Simulation summary

1. MnCo5 [Cmmm, no. 65]: DFT (r2SCAN) ρλ along the worst axis 10.6 ×10⁻¹⁶ Ω m², current spin polarisation P 57 %
2. Ba2ZnF6 [P21/c]: DFT (r2SCAN) atomic volume 17.1 A^3/atom
3. CoSbSe3 [Pnma]: r2SCAN+rVV10 occupied Se 4p band center relative to the valence band maximum -3.49 eV
4. Ti3Ta3N [Fd-3m]: DFT (r2SCAN) imaginary dielectric function ε_2 (interband only) at 3 eV 19, imaginary dielectric function ε_2 (interband only) at 5 eV 10
5. CoNb3Te8 [P-6m2, no. 187]: r2SCAN+rVV10 ⟨q_Bader⟩(Co) 0.11 e, ⟨q_Bader⟩(Nb) 1.20 e, ⟨q_Bader⟩(Te) -0.46 e
6. Bi2MgTe4 [R-3m, no. 166]: r2SCAN shifted to the HSE06 gap with spin–orbit coupling long-wavelength limit of the optical refractive index n_∞ 4.49, high-frequency dielectric constant ε_∞ 20.2, refractive index n (λ = 589 nm) 5.20, optical birefringence (λ → ∞) 0.492, Δn at 589 nm 0.869, direct optical absorption onset E_onset at 1 μm⁻¹ 0.46 eV
7. Hf5Co2Ir [I4/mcm, no. 140], 193Ir Mössbauer parameters: DFT (r2SCAN) isomer shift at Ir nuclei with respect to a metallic Ir absorber 2.47 mm/s
8. Li3PaV2S6 [C2/m, no. 12]: DFT (r2SCAN) absolute value of the spin moment μ_S at the V site (SOC included) 2.22 μ_B
9. Ca8RhAu2 [C2/m, no. 12]: DFT (r2SCAN) imaginary dielectric function ε_2 (interband only) at 0.5 eV 63, imaginary dielectric function ε_2 (interband only) at 0.75 eV 37, imaginary dielectric function ε_2 (interband only) at 1 eV 26, imaginary dielectric function ε_2 (interband only) at 1.25 eV 19, imaginary dielectric function ε_2 (interband only) at 1.5 eV 15, imaginary dielectric function ε_2 (interband only) at 2 eV 8.0
10. EuHfRh2 [P4/mmm]: DFT (r2SCAN) density of states at the Fermi level 0.56 per eV per atom
11. CsZnPO4 [Pna2_1, no. 33]: hybrid DFT (HSE06) computed bandgap energy 5.97 eV
12. ZrCuZn [P-6m2, no. 187]: DFT (r2SCAN) density of states at the Fermi level 0.60 per eV per atom